Compound; Method; Remark; Static dielectric constant
glassy As₁₂Sb₂₅Se₅₁S₁₂; r2SCAN; -; 17.709
glassy As₁₄Te₃₄Se₅₂; r2SCAN; -; 14.178
amorphous Bi65Ta22W13 oxide; r2SCAN; a learned potential made the glass; 28.854
amorphous In11Te89; r2SCAN; -; 33.406
glassy (Ta₂O₅)₀.₇(Bi₂O₃)₀.₃; r2SCAN; a learned potential made the glass; 26.923
glassy In₉Ge₈Sb₁₂Se₇₁; r2SCAN; -; 14.922
glassy Sb₅₆Se₄₄; r2SCAN; a learned potential made the glass; 31.048
glassy Sb₂₁Se₆₉S₁₀; r2SCAN; -; 12.351
glassy Si₅₀N₃₉H₁₁ (mass density 2.552 g cm⁻³); r2SCAN; a learned potential made the glass; 12.125
glassy Sb₂₉Se₇₁; r2SCAN; -; 19.948
glassy (Bi₂O₃)₀.₅₇(La₂O₃)₀.₄₃; r2SCAN; a learned potential made the glass; 22.803
glassy As₁₅Te₃₃Se₂₆S₂₆; r2SCAN; -; 13.734
amorphous Bi50Si50 oxide; r2SCAN; a learned potential made the glass; 13.961
amorphous Sb24Se28Te28S20; r2SCAN; -; 22.476
glassy Ge₈Te₂₇Se₆₅; r2SCAN; -; 12.365
glassy Ge₇Te₂₀Se₇₃; r2SCAN; -; 11.486
glassy Sb₃₀Se₇₀ (at.%); r2SCAN; -; 18.880
amorphous Sb37S35Se28; r2SCAN; -; 18.900
glassy (Bi₂O₃)₀.₂₁₉(La₂O₃)₀.₀₃₁(TeO₂)₀.₇₅; r2SCAN; a learned potential made the glass; 25.381
amorphous Si37Te39Se24; r2SCAN; a learned potential made the glass; 8.422